Simulation summary

tetragonal ordered In0.5Al0.5P (I-42d), +3% biaxial strain in the (001) plane, other dimensions held | GFN1-xTB (tight binding) | energy relative to the unstrained cell 18.82 meV/atom | mean in-plane stress, positive in tension 3.958 GPa
stannite-type HgCu2SiTe4, -0.8% uniaxial strain along [100] | PET-OMat-S (machine-learned potential) | energy relative to the unstrained cell 0.166 meV/atom | uniaxial stress, positive in tension -0.240 GPa
Cs3Bi2Br9 (P-3m1), +1.5% biaxial strain in the (0001) plane | PBEsol | energy relative to the unstrained cell 0.995 meV/atom | mean in-plane stress, positive in tension 0.266 GPa
wurtzite gallium(III) nitride (P6_3mc), +6.75% shear strain between [1-100] and [11-20] | PET-MAD-S 1.6 (machine-learned potential) | energy relative to the unstrained cell 17.81 meV/atom | shear stress 7.517 GPa
fcc iridium, +1.6% uniaxial strain along [110], other dimensions held | MEAM (force field) | energy relative to the unstrained cell 7.460 meV/atom | uniaxial stress, positive in tension 10.26 GPa
LiNbO3-type zinc metatitanate, +1.6% uniaxial strain along [1-100] | PBEsol | energy relative to the unstrained cell 1.708 meV/atom | uniaxial stress, positive in tension 3.307 GPa
monoclinic Fe2RuOsP8 (C2/m), +2% uniaxial strain along [001], other dimensions held | r2SCAN | energy relative to the unstrained cell 8.279 meV/atom | uniaxial stress, positive in tension 9.403 GPa
orthorhombic BaAsF (Cmcm), +2% biaxial strain in the (001) plane, other dimensions held | r2SCAN | energy relative to the unstrained cell 6.355 meV/atom | mean in-plane stress, positive in tension 2.028 GPa
tetragonal ordered AlP0.8Sb0.2 (I-4), -4.5% biaxial strain in the (001) plane | GFN1-xTB (tight binding) | energy relative to the unstrained cell 30.34 meV/atom | mean in-plane stress, positive in tension -5.280 GPa
BaMg2O3 (Immm), -1.5% biaxial strain in the (010) plane | PBEsol | energy relative to the unstrained cell 4.020 meV/atom | mean in-plane stress, positive in tension -3.285 GPa
monoclinic ordered Ge0.125Si0.875 (Cm), -2.4% biaxial strain in the (001) plane | GFN1-xTB (tight binding) | energy relative to the unstrained cell 12.41 meV/atom | mean in-plane stress, positive in tension -3.795 GPa
RbKZnSn (P21/m), +2.4% biaxial strain in the (001) plane | r2SCAN+D3(BJ)-ATM | energy relative to the unstrained cell 1.858 meV/atom | mean in-plane stress, positive in tension 0.333 GPa
Na3WO3F3 (R3), +2.4% uniaxial strain along [0001] | AM05 | energy relative to the unstrained cell 1.209 meV/atom | uniaxial stress, positive in tension 1.184 GPa
rhombohedral zirconium(IV) nitride (Zr3N4) (R-3m), -0.8% biaxial strain in the (0001) plane | r2SCAN | energy relative to the unstrained cell 2.496 meV/atom | mean in-plane stress, positive in tension -3.881 GPa
monoclinic ordered CdS0.75Te0.25 (Cm), -1% uniaxial strain along [100] | LDA | energy relative to the unstrained cell 0.387 meV/atom | uniaxial stress, positive in tension -0.464 GPa
zinc-blende GaAs (F-43m), +3.6% uniaxial strain along [111], other dimensions held | PBEsol | energy relative to the unstrained cell 11.59 meV/atom | uniaxial stress, positive in tension 4.719 GPa
monoclinic ordered Ba0.5Sr1.5MgAs2 (Cm), +1.5% uniaxial strain along [001], other dimensions held | r2SCAN | energy relative to the unstrained cell 1.316 meV/atom | uniaxial stress, positive in tension 0.932 GPa
chalcopyrite magnesium germanium phosphide, +1.5% shear strain between [100] and [001] | MS1 | energy relative to the unstrained cell 0.840 meV/atom | shear stress 0.838 GPa
orthorhombic Cu2AgPS4 (Pmn2_1), +2.4% uniaxial strain along [010] | PET-MAD-S 1.6+D3(BJ) (machine-learned potential) | energy relative to the unstrained cell 2.039 meV/atom | uniaxial stress, positive in tension 1.504 GPa
O1-NiO2 (P-3m1), +1.5% uniaxial strain along [1-100] | r2SCAN+D3(BJ) | energy relative to the unstrained cell 2.281 meV/atom | uniaxial stress, positive in tension 5.242 GPa
tetragonal ordered Sn0.5Ge0.5O2 (I-4m2), +2% biaxial strain in the (001) plane | PBEsol | energy relative to the unstrained cell 6.596 meV/atom | mean in-plane stress, positive in tension 4.501 GPa
trigonal ordered Ga0.25In0.75As (P-3m1), +3% shear strain between [1-100] and [0001] | r2SCAN | energy relative to the unstrained cell 1.111 meV/atom | shear stress 0.500 GPa
rhombohedral ordered Cd0.25Hg0.25Zn0.5S (R3m), -3% uniaxial strain along [11-20] | r2SCAN+D3(BJ) | energy relative to the unstrained cell 3.968 meV/atom | uniaxial stress, positive in tension -1.931 GPa
rhombohedral ordered InP0.5As0.5 (R3m), +3% biaxial strain in the (0001) plane, other dimensions held | GFN1-xTB (tight binding) | energy relative to the unstrained cell 19.41 meV/atom | mean in-plane stress, positive in tension 3.557 GPa
cubic MgS2 (Pa-3), -1% biaxial strain in the (001) plane | PET-OMAD-S (machine-learned potential) | energy relative to the unstrained cell 1.514 meV/atom | mean in-plane stress, positive in tension -1.338 GPa
tetragonal ordered Cs0.5RbK0.5S (P-4m2), +1.2% uniaxial strain along [100] | PBEsol+D3(BJ) | energy relative to the unstrained cell 0.308 meV/atom | uniaxial stress, positive in tension 0.224 GPa
orthorhombic AgMgCsS2 (Cmme), +3% biaxial strain in the (010) plane, other dimensions held | PET-OMAD-S+D3(BJ) (machine-learned potential) | energy relative to the unstrained cell 8.727 meV/atom | mean in-plane stress, positive in tension 1.757 GPa
monoclinic CuAuRb2Se2 (C2/m), +1% uniaxial strain along [001] | r2SCAN+D3(BJ)-ATM+SOC | energy relative to the unstrained cell 0.440 meV/atom | uniaxial stress, positive in tension 0.414 GPa
hexagonal VLiTe2 (P6_3/mmc), +1% biaxial strain in the (0001) plane | r2SCAN | energy relative to the unstrained cell 1.584 meV/atom | mean in-plane stress, positive in tension 1.162 GPa
rocksaline MoMgN2, +1% uniaxial strain along [0001] | r2SCAN | energy relative to the unstrained cell 1.592 meV/atom | uniaxial stress, positive in tension 5.259 GPa
cubic gold (Au) (Fm-3m), +1.5% uniaxial strain along [111] | PBEsol (remark: doubtful) | energy relative to the unstrained cell 0.566 meV/atom
monoclinic AlGaZnS2O2 (C2), +1% biaxial strain in the (001) plane | LDA | energy relative to the unstrained cell 1.810 meV/atom | mean in-plane stress, positive in tension 1.819 GPa